Simulation summary

Within r2SCAN+rVV10, C21H14O5 (P-1) is found to have an average Bader volume per C atom of 9.1 Å^3, an average Bader volume per H atom of 6.2 Å^3 and an average Bader volume per O atom of 15.4 Å^3.

Within DFT-r2SCAN, LaSc₂Zr (#123) is found to have an average Bader volume per La atom of 36.0 Å^3, an average Bader volume per Sc atom of 18.5 Å^3 and an average Bader volume per Zr atom of 35.9 Å^3.

ordered W₀.₅Mo₀.₅Te₀.₅Se₀.₅S (#156) was studied in r2SCAN+rVV10, where its average Bader volume per W atom equals 13.8 Å^3, its average Bader volume per Mo atom equals 14.0 Å^3, its average Bader volume per Te atom equals 27.0 Å^3, its average Bader volume per Se atom equals 23.6 Å^3 and its average Bader volume per S atom equals 22.1 Å^3.

SrZr(PO4)2 (C2/m) was studied in DFT-r2SCAN, where its average Bader volume per Sr atom equals 18.1 Å^3, its average Bader volume per Zr atom equals 10.0 Å^3, its average Bader volume per P atom equals 2.8 Å^3 and its average Bader volume per O atom equals 16.5 Å^3.

Within r2SCAN+rVV10, Cs₄U₃NpS₁₂ (#229) is found to have an average Bader volume per Cs atom of 34.5 Å^3, an average Bader volume per U atom of 18.1 Å^3, an average Bader volume per Np atom of 19.1 Å^3 and an average Bader volume per S atom of 29.9 Å^3.

Sr₂Ag₁₇ (#166) was studied in DFT-r2SCAN, where its average Bader volume per Sr atom equals 19.9 Å^3 and its average Bader volume per Ag atom equals 20.0 Å^3.

Ba₂MgThS₅ (#36) was studied in r2SCAN+rVV10, where its average Bader volume per Ba atom equals 26.2 Å^3, its average Bader volume per Mg atom equals 6.3 Å^3, its average Bader volume per Th atom equals 21.0 Å^3 and its average Bader volume per S atom equals 32.3 Å^3.

CeEuCuTeSe₂ (#63) was studied in r2SCAN+rVV10, where its average Bader volume per Ce atom equals 21.2 Å^3, its average Bader volume per Eu atom equals 21.6 Å^3, its average Bader volume per Cu atom equals 15.2 Å^3, its average Bader volume per Te atom equals 38.8 Å^3 and its average Bader volume per Se atom equals 34.3 Å^3.

Within r2SCAN+rVV10, Cs2Li2P2Se6 (C2/m) is found to have an average Bader volume per Cs atom of 39.1 Å^3, an average Bader volume per Li atom of 4.0 Å^3, an average Bader volume per P atom of 14.8 Å^3 and an average Bader volume per Se atom of 39.4 Å^3.

Within r2SCAN+rVV10, K₃Ag₃HgBr₈ (#166) is found to have an average Bader volume per K atom of 21.3 Å^3, an average Bader volume per Ag atom of 20.6 Å^3, an average Bader volume per Hg atom of 21.6 Å^3 and an average Bader volume per Br atom of 36.3 Å^3.

Within DFT-r2SCAN, LiRhF₆ (#148) is found to have an average Bader volume per Li atom of 3.0 Å^3, an average Bader volume per Rh atom of 9.5 Å^3 and an average Bader volume per F atom of 13.9 Å^3.

C6H8Br2O2S (P-1) was studied in r2SCAN+rVV10, where its average Bader volume per C atom equals 9.5 Å^3, its average Bader volume per H atom equals 5.8 Å^3, its average Bader volume per O atom equals 19.0 Å^3, its average Bader volume per S atom equals 7.0 Å^3 and its average Bader volume per Br atom equals 35.9 Å^3.